DFT results

Crystal	Space group	Method	Effective mass of electrons [m_0]
Pb₄HgSeTe₄	R3m	rev-vdW-DF2	0.22
Cd₂InVO₆	C2/m	LDA	1.00